Computed values

crystal; space group; case; functional; remark; result
Hf1 N4 Nb1 Ta2(11-20); #156; 6.0 Å thin film; HSE; -; calculated band gap Eg 0.0 eV
Cu2 Ga1 Hf2 In1 Pd2; #115; neutral point defect V_Ga, 32-site supercell; GGA-PBEsol; -; mean density of states in a window of roughly ±0.4 eV centred on EF 0.429 states/eV per atom
As1 Ca2 Mg1 P1; #36; neutral point defect V_P, 30-site supercell; r²SCAN; -; "mean outward NN displacement Δr around the defect 0.002 Å; largest displacement of a host atom 0.140 Å"
Sc4AsP2Se; P4/mmm; -; MACE-MPA-0 (machine-learned potential); -; average volume per atom 20 Å³ per atom
Fe1 Ga3 N4; #215; -; GGA-PBEsol; not the ground state; magnetic moment 0.6 Bohr magnetons per atom
Ag6 Al1; #148; neutral point defect V_Al, 28-atom simulation cell, Al-rich chemical potentials; GGA-PBEsol; -; formation energy E_f 1.5 eV
Cs2 I6 Po1(111); #225; 6.8 Å thin film; HSE; -; surface formation energy 0.0 J/m2
LaAgZn2; Pnma; (001) surface, 15.3 Å film; r²SCAN; -; calculated band gap Eg 0.0 eV
Mg2 Pd1; #140; -; PET-OMAD-S (machine-learned potential); -; average volume per atom 19 Å³ per atom
Ce1 In1 Pt4; #216; -; HSE; -; mean density of states in a window of roughly ±0.4 eV centred on EF 0.535 states/eV per atom
Ba2Bi2O2Te3; C2/m; (010) surface, 6.5 Å film; r2SCAN+D3(BJ); doubtful; E_vac − EF 4.1 eV
Pt1 Se8 Sn2 Ta1; #6; -; r2SCAN+D3(BJ); -; mean density of states in a window of roughly ±0.4 eV centred on EF 0.217 states/eV per atom